Computed values

With DD-r2SCANH with spin-orbit coupling, we obtain for rhombohedral ordered Mg0.5Hg0.5O in R-3m, #166 a calculated band gap Eg of 3.7 eV.
Calculations on the hexagonal Hf2Pt5Au(10-10) surface in P-62m, #189 with r2SCAN yield an E_vac − EF of 4.9 eV.
With r2SCAN, we obtain for tetragonal Li2ZnF4 in P4122, #91 a volume per atom of 10 Å³/atom.
Calculations on the tetragonal Ca2ZnSi2O7(001) surface in P-421m, #113 with r2SCAN yield a surface energy σ of 1.1 J/m^2.
With r2SCAN, we obtain for CaSbO2I in Cmcm a volume per atom of 21 Å³/atom.
Calculations on Ru4Ga2Al2Si in I4/mmm with r2SCAN yield a volume per atom of 13 Å³/atom.
With HSE06, we obtain for tetragonal Th3N2S2F2 in I-4m2, #119 a calculated band gap Eg of 2.2 eV.
Calculations on rhombohedral Li2ZnS2 in R3m, #160 with r2SCAN yield a net magnetization of 0.0 μ_B/atom.
Calculations on H(i) in cubic ZrGa3 in Pm-3m, #221 with r2SCAN yield a H–host binding energy for a single guest atom of -1.03 eV, an excess volume of the cell with one added H atom over the pristine cell of 3.9 Å^3 and a ΔM_tot of the cell on adding one H atom of 0.00 Bohr magnetons.
Calculations on ZnSe, doped with 10^16.89 cm⁻³ N, grown at 1000 °C with anion share 0 with VASP (PBEsol) (remark: in holes, at the solubility limit) yield a log₁₀(doping limit/cm⁻³) of 18.86.
Calculations on the cubic Li2IrGa(111) surface in F-43m, #216 with PBE yield a surface energy σ of 0.9 J/m^2.
Calculations on ZnTe containing 10^18 Li atoms/cm³, grown at 1000 °C and anion richness 0.8 (0 = anion-poor, 1 = anion-rich) with VASP (PBEsol with hybrid band edges) yield a log10 p (cm^-3) of 17.92, an acceptor binding energy of 0.0447 eV, a decimal logarithm of the solubility in atoms per cubic centimetre of 21.08 and a supersaturation of the dopant of -0.711 eV.